Relaxed structures from a DFT study of these cases:
- the Ti-C pair (Ti on Co's site and interstitial C) in Co (Fm-3m); 108-site supercell
- Ti on Co's site in Co (Fm-3m); 108-site supercell
- interstitial C in Co (Fm-3m); 108-site supercell

They can include metastable forms, forms that only their symmetry keeps from distorting, and reference structures, such as a clean host or a free molecule. Many lattices were held, and may come from another functional. Learned potentials proposed many of the starting structures, and made any amorphous part.

A supercell with Ti in place of Co (107 Co and 1 Ti atoms, net moment 189.5 μB), relaxed in r2SCAN:
108
Lattice="0 -10.5386 0 -10.5386 0 0 0 0 -10.5386" pbc="T T T"
Co -5.269 -8.782 -10.536
Co 0 -3.513 -10.536
Co -5.269 -10.536 -8.782
Co -7.044 -8.782 -8.782
Co -3.494 -8.782 -8.782
Ti 0 -8.782 -8.782
Co -8.742 -6.985 -8.782
Co -5.269 -7.028 -8.782
Co -1.797 -6.985 -8.782
Co -7.015 -5.258 -8.782
Co -3.524 -5.258 -8.782
Co 0 -5.288 -8.782
Co -8.785 -3.513 -8.782
Co -5.269 -3.513 -8.782
Co -1.754 -3.513 -8.782
Co -7.015 -1.767 -8.782
Co -3.524 -1.767 -8.782
Co 0 -1.738 -8.782
Co -8.742 -0.04 -8.782
Co -1.797 -0.04 -8.782
Co -8.742 -8.782 -6.985
Co -5.269 -8.782 -7.028
Co -1.797 -8.782 -6.985
Co -7.023 -7.02 -7.02
Co -3.516 -7.02 -7.02
Co 0 -6.985 -6.985
Co -8.776 -5.266 -7.02
Co -5.269 -5.265 -7.023
Co -1.762 -5.266 -7.02
Co -7.021 -3.513 -7.023
Co -3.517 -3.513 -7.023
Co 0 -3.513 -7.028
Co -8.776 -1.76 -7.02
Co -5.269 -1.761 -7.023
Co -1.762 -1.76 -7.02
Co -7.023 -0.006 -7.02
Co -3.516 -0.006 -7.02
Co 0 -0.04 -6.985
Co -7.015 -8.782 -5.258
Co -3.524 -8.782 -5.258
Co 0 -8.782 -5.288
Co -8.776 -7.02 -5.266
Co -5.269 -7.023 -5.265
Co -1.762 -7.02 -5.266
Co -7.023 -5.266 -5.266
Co -3.516 -5.266 -5.266
Co 0 -5.258 -5.258
Co -8.779 -3.513 -5.265
Co -5.269 -3.513 -5.267
Co -1.759 -3.513 -5.265
Co -7.023 -1.759 -5.266
Co -3.516 -1.759 -5.266
Co 0 -1.767 -5.258
Co -8.776 -0.006 -5.266
Co -5.269 -0.003 -5.265
Co -1.762 -0.006 -5.266
Co 0 -10.536 -3.513
Co -8.785 -8.782 -3.513
Co -5.269 -8.782 -3.513
Co -1.754 -8.782 -3.513
Co -7.021 -7.023 -3.513
Co -3.517 -7.023 -3.513
Co 0 -7.028 -3.513
Co -8.779 -5.265 -3.513
Co -5.269 -5.267 -3.513
Co -1.759 -5.265 -3.513
Co -7.024 -3.513 -3.513
Co -3.515 -3.513 -3.513
Co 0 -3.513 -3.513
Co -8.779 -1.761 -3.513
Co -5.269 -1.758 -3.513
Co -1.759 -1.761 -3.513
Co -7.021 -0.003 -3.513
Co -3.517 -0.003 -3.513
Co -7.015 -8.782 -1.767
Co -3.524 -8.782 -1.767
Co -8.776 -7.02 -1.76
Co -5.269 -7.023 -1.761
Co -1.762 -7.02 -1.76
Co -7.023 -5.266 -1.759
Co -3.516 -5.266 -1.759
Co 0 -5.258 -1.767
Co -8.779 -3.513 -1.761
Co -5.269 -3.513 -1.758
Co -1.759 -3.513 -1.761
Co -7.023 -1.759 -1.759
Co -3.516 -1.759 -1.759
Co 0 -1.767 -1.767
Co -8.776 -0.006 -1.76
Co -5.269 -0.003 -1.761
Co -1.762 -0.006 -1.76
Co 0 -8.782 -1.738
Co -8.742 -8.782 -0.04
Co -1.797 -8.782 -0.04
Co -7.023 -7.02 -0.006
Co -3.516 -7.02 -0.006
Co 0 -6.985 -0.04
Co -8.776 -5.266 -0.006
Co -5.269 -5.265 -0.003
Co -1.762 -5.266 -0.006
Co -7.021 -3.513 -0.003
Co -3.517 -3.513 -0.003
Co -8.776 -1.76 -0.006
Co -5.269 -1.761 -0.003
Co -1.762 -1.76 -0.006
Co -7.023 -0.006 -0.006
Co -3.516 -0.006 -0.006
Co 0 -0.04 -0.04

A supercell with Ti in place of Co and interstitial C (1 C, 107 Co and 1 Ti atoms, net moment 188.4 μB), relaxed in r2SCAN:
109
Lattice="0 -10.5386 0 -10.5386 0 0 0 0 -10.5386" pbc="T T T"
Ti 0 -8.926 -8.782
Co -7.031 -8.793 -8.782
Co -3.507 -8.793 -8.782
Co -8.667 -7.009 -8.782
Co -5.269 -7.023 -8.782
Co -1.872 -7.009 -8.782
C 0 -6.873 -8.782
Co -7.013 -5.254 -8.782
Co -3.525 -5.254 -8.782
Co 0 -5.069 -8.782
Co -8.757 -3.48 -8.782
Co -5.269 -3.513 -8.782
Co -1.782 -3.48 -8.782
Co -6.994 -1.768 -8.782
Co -3.545 -1.768 -8.782
Co 0 -1.728 -8.782
Co -8.709 -0.063 -8.782
Co -1.83 -0.063 -8.782
Co -5.269 -0.005 -8.782
Co -8.73 -8.802 -6.974
Co -5.269 -8.786 -7.025
Co -1.808 -8.802 -6.974
Co -7.016 -7.022 -7.012
Co -3.523 -7.022 -7.012
Co -5.269 -5.265 -7.021
Co -8.764 -5.242 -7.008
Co -1.774 -5.242 -7.008
Co -7.015 -3.511 -7.018
Co -3.524 -3.511 -7.018
Co 0 -3.48 -7.001
Co -8.768 -1.76 -7.011
Co -5.269 -1.763 -7.014
Co -1.771 -1.76 -7.011
Co 0 -0.063 -6.952
Co -7.015 -0.011 -7.014
Co -3.523 -0.011 -7.014
Co 0 -7.009 -6.91
Co -7.012 -8.787 -5.255
Co -3.527 -8.787 -5.255
Co 0 -8.793 -5.275
Co -8.769 -7.022 -5.259
Co -5.269 -7.025 -5.259
Co -1.77 -7.022 -5.259
Co -7.021 -5.267 -5.264
Co -3.518 -5.267 -5.264
Co 0 -5.254 -5.257
Co -8.775 -3.511 -5.258
Co -5.269 -3.516 -5.263
Co -1.764 -3.511 -5.258
Co -7.018 -1.763 -5.262
Co -3.52 -1.763 -5.262
Co -8.771 -0.011 -5.259
Co -5.269 -0.007 -5.26
Co -1.768 -0.011 -5.259
Co 0 -1.768 -5.238
Co -8.782 -8.786 -3.513
Co -5.269 -8.789 -3.513
Co -1.757 -8.786 -3.513
Co -7.015 -7.025 -3.513
Co -3.523 -7.025 -3.513
Co 0 -7.023 -3.513
Co -8.778 -5.265 -3.513
Co -5.269 -5.267 -3.513
Co -1.761 -5.265 -3.513
Co -7.019 -3.516 -3.513
Co -3.519 -3.516 -3.513
Co 0 -3.513 -3.513
Co -8.77 -1.763 -3.513
Co -5.269 -1.763 -3.513
Co -1.768 -1.763 -3.513
Co -7.016 -0.007 -3.513
Co -3.523 -0.007 -3.513
Co 0 -0.005 -3.513
Co -7.012 -8.787 -1.77
Co -3.527 -8.787 -1.77
Co 0 -8.793 -1.751
Co -8.769 -7.022 -1.766
Co -5.269 -7.025 -1.767
Co -1.77 -7.022 -1.766
Co -7.021 -5.267 -1.762
Co -3.518 -5.267 -1.762
Co 0 -5.254 -1.769
Co -8.775 -3.511 -1.768
Co -5.269 -3.516 -1.763
Co -1.764 -3.511 -1.768
Co -7.018 -1.763 -1.764
Co -3.52 -1.763 -1.764
Co 0 -1.768 -1.788
Co -8.771 -0.011 -1.767
Co -5.269 -0.007 -1.766
Co -1.768 -0.011 -1.767
Co -8.73 -8.802 -0.052
Co -1.808 -8.802 -0.052
Co 0 -7.009 -0.115
Co 0 -0.063 -0.073
Co -5.269 -8.786 0
Co -7.016 -7.022 -0.013
Co -3.523 -7.022 -0.013
Co -5.269 -5.265 -0.005
Co -8.764 -5.242 -0.018
Co -1.774 -5.242 -0.018
Co -7.015 -3.511 -0.007
Co -3.524 -3.511 -0.007
Co 0 -3.48 -0.025
Co -8.768 -1.76 -0.014
Co -5.269 -1.763 -0.012
Co -1.771 -1.76 -0.014
Co -7.015 -0.011 -0.011
Co -3.523 -0.011 -0.011

A supercell with Ti in place of Co and interstitial C (1 C, 107 Co and 1 Ti atoms, net moment 187.3 μB), relaxed in r2SCAN:
109
Lattice="0 -10.5386 0 -10.5386 0 0 0 0 -10.5386" pbc="T T T"
C -8.786 -7.03 -10.534
Co -7.024 -8.799 -8.765
Co -3.494 -8.785 -8.779
Ti -0.01 -8.792 -8.773
Co -5.258 -7.026 -8.772
Co -1.807 -6.983 -8.773
Co -3.522 -5.254 -8.779
Co -0.017 -5.267 -8.765
Co -6.997 -5.24 -8.768
Co -8.783 -3.502 -8.772
Co -5.267 -3.51 -8.78
Co -1.757 -3.507 -8.779
Co -7.011 -1.766 -8.779
Co -3.524 -1.767 -8.776
Co -0.003 -1.738 -8.779
Co -8.74 -0.051 -8.773
Co -5.264 -0.001 -8.779
Co -1.8 -0.044 -8.779
Co -8.755 -6.998 -8.677
Co -8.74 -8.791 -6.975
Co -5.264 -8.785 -7.025
Co -1.8 -8.785 -6.982
Co -7.009 -7.021 -7.01
Co -3.515 -7.019 -7.012
Co -0.009 -6.983 -6.975
Co -8.777 -5.252 -7.01
Co -5.266 -5.262 -7.02
Co -1.766 -5.261 -7.016
Co -7.018 -3.509 -7.02
Co -3.518 -3.511 -7.02
Co -0.003 -3.507 -7.025
Co -8.776 -1.759 -7.012
Co -5.267 -1.762 -7.02
Co -1.765 -1.76 -7.017
Co -7.018 -0.01 -7.016
Co -3.517 -0.009 -7.017
Co -0.003 -0.044 -6.982
Co -7.011 -8.785 -5.26
Co -3.524 -8.788 -5.258
Co -0.003 -8.785 -5.288
Co -8.776 -7.02 -5.267
Co -5.261 -7.023 -5.266
Co -1.77 -7.019 -5.267
Co -7.02 -5.263 -5.267
Co -3.517 -5.261 -5.265
Co -0.003 -5.254 -5.26
Co -8.779 -3.505 -5.266
Co -5.269 -3.512 -5.265
Co -1.762 -3.511 -5.264
Co -7.017 -1.76 -5.265
Co -3.517 -1.761 -5.265
Co -0.006 -1.767 -5.258
Co -8.776 -0.014 -5.267
Co -5.267 -0.006 -5.264
Co -1.765 -0.009 -5.266
Co -8.783 -8.792 -3.524
Co -5.267 -8.784 -3.515
Co -1.757 -8.785 -3.518
Co -7.012 -7.023 -3.524
Co -3.516 -7.023 -3.521
Co -0.01 -7.026 -3.524
Co -8.78 -5.256 -3.524
Co -5.268 -5.267 -3.514
Co -1.762 -5.262 -3.517
Co -7.023 -3.512 -3.514
Co -3.517 -3.512 -3.513
Co -0.002 -3.51 -3.515
Co -8.779 -1.76 -3.521
Co -5.269 -1.761 -3.513
Co -1.762 -1.762 -3.515
Co -7.018 -0.005 -3.517
Co -3.518 -0.006 -3.515
Co -0.003 -0.001 -3.518
Co -8.781 -7.024 -1.865
Co -6.997 -8.796 -1.785
Co -3.522 -8.785 -1.772
Co -0.017 -8.799 -1.758
Co -5.258 -7.023 -1.77
Co -1.772 -7.021 -1.773
Co -7.011 -5.255 -1.771
Co -3.515 -5.263 -1.762
Co -0.014 -5.24 -1.785
Co -8.78 -3.502 -1.77
Co -5.268 -3.512 -1.759
Co -1.762 -3.509 -1.764
Co -7.02 -1.758 -1.762
Co -3.517 -1.76 -1.765
Co -0.003 -1.766 -1.772
Co -8.777 -0.016 -1.773
Co -5.266 -0.005 -1.764
Co -1.766 -0.01 -1.765
Co -8.755 -8.887 -0.028
Co -5.258 -8.792 0.001
Co -1.807 -8.791 -0.042
Co -6.917 -7.024 -0.002
Co -3.515 -7.02 -0.006
Co -0.105 -6.998 -0.028
Co -5.258 -5.256 -0.002
Co -1.772 -5.252 -0.005
Co -8.781 -5.161 -0.002
Co -7.012 -3.502 -0.002
Co -3.516 -3.505 -0.003
Co -0.01 -3.502 0.001
Co -8.776 -1.758 -0.006
Co -5.261 -1.76 -0.003
Co -1.77 -1.759 -0.006
Co -0.009 -0.051 -0.042
Co -7.009 -0.016 -0.005
Co -3.515 -0.014 -0.006

A supercell with Ti in place of Co and interstitial C (1 C, 107 Co and 1 Ti atoms, net moment 187.4 μB), relaxed in r2SCAN:
109
Lattice="0 -10.5386 0 -10.5386 0 0 0 0 -10.5386" pbc="T T T"
Co -7.024 -8.799 -8.782
Co -3.494 -8.788 -8.782
Ti -0.003 -8.768 -8.782
Co -8.732 -7.109 -8.782
Co -5.259 -7.039 -8.782
Co -1.818 -6.989 -8.782
C -8.781 -5.261 -8.782
Co -6.906 -5.253 -8.782
Co -3.525 -5.256 -8.782
Co -0.108 -5.293 -8.782
Co -5.258 -3.5 -8.782
Co -1.762 -3.499 -8.782
Co -8.784 -3.399 -8.782
Co -7.004 -1.754 -8.782
Co -3.521 -1.757 -8.782
Co -0.011 -1.717 -8.782
Co -8.739 -0.037 -8.782
Co -5.258 0 -8.782
Co -1.803 -0.031 -8.782
Co -8.737 -8.792 -6.973
Co -5.263 -8.789 -7.024
Co -1.799 -8.778 -6.98
Co -7 -7.044 -7.002
Co -3.518 -7.022 -7.014
Co -0.015 -6.993 -6.964
Co -5.26 -5.265 -7.011
Co -1.775 -5.263 -7.01
Co -7.006 -3.497 -7.008
Co -3.518 -3.507 -7.02
Co -0.016 -3.495 -7.014
Co -5.266 -1.758 -7.02
Co -1.765 -1.753 -7.019
Co -8.779 -1.746 -7.011
Co -7.019 -0.008 -7.015
Co -3.514 -0.005 -7.014
Co -0.004 -0.034 -6.983
Co -8.774 -5.278 -6.918
Co -7.011 -8.792 -5.254
Co -3.523 -8.785 -5.255
Co -0.003 -8.783 -5.283
Co -8.773 -7.035 -5.253
Co -5.265 -7.029 -5.26
Co -1.766 -7.018 -5.26
Co -7.012 -5.27 -5.256
Co -3.517 -5.265 -5.257
Co -8.781 -3.506 -5.258
Co -5.269 -3.511 -5.264
Co -1.763 -3.508 -5.263
Co -7.024 -1.759 -5.263
Co -3.517 -1.758 -5.265
Co -0.006 -1.763 -5.258
Co -8.78 -0.007 -5.258
Co -5.268 -0.007 -5.262
Co -1.766 -0.003 -5.264
Co -0.008 -5.257 -5.248
Co -0.01 -10.536 -3.513
Co -8.786 -8.795 -3.513
Co -5.267 -8.79 -3.513
Co -1.757 -8.782 -3.513
Co -7.016 -7.032 -3.513
Co -3.517 -7.028 -3.513
Co -0.002 -7.029 -3.513
Co -8.778 -5.266 -3.513
Co -5.263 -5.269 -3.513
Co -1.768 -5.261 -3.513
Co -7.024 -3.513 -3.513
Co -3.518 -3.506 -3.513
Co -0.004 -3.508 -3.513
Co -8.785 -1.756 -3.513
Co -5.27 -1.76 -3.513
Co -1.764 -1.758 -3.513
Co -7.019 -0.009 -3.513
Co -3.518 -0.005 -3.513
Co -7.011 -8.792 -1.771
Co -3.523 -8.785 -1.771
Co -8.773 -7.035 -1.773
Co -5.265 -7.029 -1.765
Co -1.766 -7.018 -1.765
Co -7.012 -5.27 -1.77
Co -3.517 -5.265 -1.769
Co -0.008 -5.257 -1.777
Co -8.781 -3.506 -1.768
Co -5.269 -3.511 -1.761
Co -1.763 -3.508 -1.762
Co -7.024 -1.759 -1.762
Co -3.517 -1.758 -1.761
Co -0.006 -1.763 -1.768
Co -8.78 -0.007 -1.768
Co -5.268 -0.007 -1.764
Co -1.766 -0.003 -1.762
Co -0.003 -8.783 -1.743
Co -8.737 -8.792 -0.053
Co -0.015 -6.993 -0.062
Co -8.774 -5.278 -0.108
Co -5.263 -8.789 -0.001
Co -1.799 -8.778 -0.045
Co -7 -7.044 -0.024
Co -3.518 -7.022 -0.011
Co -5.26 -5.265 -0.014
Co -1.775 -5.263 -0.016
Co -7.006 -3.497 -0.018
Co -3.518 -3.507 -0.005
Co -0.016 -3.495 -0.011
Co -5.266 -1.758 -0.005
Co -1.765 -1.753 -0.006
Co -8.779 -1.746 -0.015
Co -7.019 -0.008 -0.011
Co -3.514 -0.005 -0.012
Co -0.004 -0.034 -0.043
